tetragonal Bi$_{2}$Pd$_{7}$Y (#139)
functional: r²SCAN
electronic density of states N(E$_{F}$) with SO coupling: 0.30 per eV per atom

orthorhombic CePtZn (#62)
functional: r²SCAN
magnetic moment per atom: 0.3 μB/atom

tetragonal NbPdTa (#107)
functional: r²SCAN
free-carrier plasma frequency: 5.81 eV
√⟨v_F²⟩: 5.00 ×10⁵ m/s
product of electrical resistivity ρ and carrier mean free path λ: 7.87 ×10⁻¹⁶ Ω m²
min. plasma freq.: 5.29 eV
maximum plasma energy ħω_p: 6.05 eV
ρ$_{0λ}$ along the best axis: 6.80 ×10⁻¹⁶ Ω m²

monoclinic O$_{6}$PSc (#14)
functional: r²SCAN
energy above the hull (EAH): 119 meV atom⁻¹
cohesive energy per atom: 5.32 eV/atom
ρ: 2.11 g/cm3

La2IrGa10 (I4/mmm)
functional: r²SCAN
free-carrier plasma frequency: 3.59 eV
√⟨v_F²⟩: 5.85 ×10⁵ m/s
product of electrical resistivity ρ and carrier mean free path λ: 24.3 ×10⁻¹⁶ Ω m²
min. plasma freq.: 2.73 eV
maximum plasma energy ħω_p: 3.96 eV
ρ$_{0λ}$ along the best axis: 20.6 ×10⁻¹⁶ Ω m²

orthorhombic Al$_{2}$B$_{3}$HO$_{8}$ (#62)
functional: r²SCAN
d$_{NN}$(H–O): 0.97 Å
d$_{NN}$(B–O): 1.33 Å
d$_{NN}$(Al–O): 1.75 Å

rhombohedral Au$_{3}$Ni$_{8}$Zr (#160)
functional: r²SCAN
ρλ product along the least favorable axis: 29.7 ×10⁻¹⁶ Ω m²
degree of spin polarization of the current: 0.0 %

orthorhombic AuOTeY (#67)
functional: r²SCAN
average volume per atom: 21 Å^3/atom

triclinic Br$_{6}$K$_{2}$Ra (#2)
functional: r2SCAN+rVV10
average volume of potassium atoms by Bader partitioning: 21.6 Å^3
average volume of radium atoms by Bader partitioning: 32.6 Å^3
average volume of bromine atoms by Bader partitioning: 39.3 Å^3

tetragonal In$_{4}$Rh$_{5}$Ti (#123)
functional: r²SCAN
R at λ = 450 nm: 45 %
R at λ = 550 nm: 46 %
R at λ = 633 nm: 48 %
R at λ = 650 nm: 48 %

trigonal AlO$_{6}$TeY (#163)
functional: r²SCAN
number of electrons in occupied 4d states per Y atom: 1.0
mean energy of the filled yttrium 4d states measured from the valence band edge: -2.64 eV
number of electrons in occupied 3p states per Al atom: 0.6
mean energy of the filled aluminum 3p states measured from the valence band edge: -3.40 eV
number of electrons in occupied 5s states per Te atom: 0.7
mean energy of the filled tellurium 5s states measured from the valence band edge: -8.84 eV

orthorhombic HfMoTi$_{2}$ (#71)
functional: r²SCAN
computed band gap with SOC: 0.00 eV